According to r2SCAN+rVV10, wurtzite-type Al0.67Sc0.33N with lanthanum substituted on 8.33% of the cation sites ((0001)-oriented film at -2% biaxial strain, single Al28Sc16La4N48 special quasirandom structure) (remark: not checked against measurements) has a static dielectric tensor component ε_11 = ε_22 at constant strain (3 ∥ c) of 11.25 and a κ_33 (static, fixed strain) of 14.19. According to HSE06 on r2SCAN geometries, a Zn atom (bonded to 4 O; 3.66 Å from the defect) at an O vacancy holding one H (charge +1; as H on metal; the missing O was bonded to 1 In, 1 Ga and 1 Zn; nearest metals Zn at 1.8 Å, In at 2.2 Å, Ga at 2.7 Å, Zn at 3.3 Å and Zn at 3.7 Å) in amorphous indium gallium zinc oxide with an atomic ratio of In:Ga:Zn = 1:3:2 (remark: such values missed their lab check; a learned potential made the glass) has a ⁶⁷Zn NMR quadrupolar coupling parameter C_Q of 19.0 MHz. According to HSE06, Al substituting for Hf in ferroelectric orthorhombic hafnium dioxide (charge +1, spin 1, about C1 symmetry, nucleus: O with 3 Hf at 2.00 to 2.22 Å, 2.67 Å from the atom with the most spin) (remark: a lower, rearranged state exists; the electron may be partly the host's own) has a ¹⁷O HFC principal value A_ii (lowest in magnitude) of -0.55 MHz, a ¹⁷O HFC principal value A_ii (second largest in magnitude) of -0.66 MHz, a principal component of A(¹⁷O) with the largest absolute value of -14.3 MHz and a core correction A_1c to the ¹⁷O Fermi-contact hyperfine coupling of 3.76 MHz. According to rev-vdW-DF2, the molybdenum (321) surface with adsorbed CH (lateral cell area: 1.11 nm²) has an average formation energy per adsorbate at a coverage of 0.9 nm⁻², relative to gas-phase CH4 and H2 of 0.41 eV, an average formation energy per adsorbate at a coverage of 3.6 nm⁻², relative to gas-phase CH4 and H2 of 0.35 eV, an average formation energy per adsorbate at a coverage of 5.4 nm⁻², relative to gas-phase CH4 and H2 of 0.34 eV and an average formation energy per adsorbate at a coverage of 7.2 nm⁻², relative to gas-phase CH4 and H2 of 0.40 eV.